DFT results

[r2SCAN+rVV10] α-cristobalite SiO2(101) surface with 4.9 single silanol groups per nm², band of the bend of OH bonded to Ga (2 modes per cell) at the reacting site before the step Ga-O-H* + HfCl4 → Ga-O-HfCl3* + HCl (earlier: GaMe3 binds at O-H and loses Me as CH4, then H2O replaces the grafted group's Me with OH, releasing CH4 (twice)), 1.6 nm² cell: participation of the named motion in the band = 62 %
[r2SCAN+rVV10] β-Si3N4(0001) with NH2 and NH coverages of 6.0 and 6.0 nm⁻², band of the antisymmetric Hf-N stretch of N bonded to two C and Hf (mixed with the rock of CH3 bonded to N; one mode per cell) at the reacting site after the step N-H* + Hf(NMe2)4 → N-Hf(NMe2)3* + HNMe2, 1.5 nm² cell (remark: the product may have lower forms; less sure, as it couples to atoms that were held): participation of the named motion in the band = 30 %